First-principles data

BaMg2As2 (space group Fddd), on the lattice of BaMg2P2 | r2SCAN | average nearest-neighbor distance: 2.673 angstrom | avg. NN distance at the As site (4 neighbors): 2.584 angstrom
ilmenite-type SnZnO₃ (space group R-3), +3.6% [0001] uniaxial strain, lateral dimensions fixed | HSE06 | average nearest-neighbor distance: 2.045 angstrom | shortest O–neighbor distance in the first coordination shell: 2.045 angstrom | maximum first-shell bond length around oxygen: 2.384 angstrom
BaPdSb (space group P-6m2), on the lattice of BaPdAs | r2SCAN | average nearest-neighbor distance: 2.835 angstrom | avg. NN distance at the Sb site (3 neighbors): 2.519 angstrom
Ni₂Cr (space group P6₃/mmc), in the CrRh₂ lattice | PBEsol | average nearest-neighbor distance: 2.532 angstrom | avg. NN distance at the Ni site (12 neighbors): 2.648 angstrom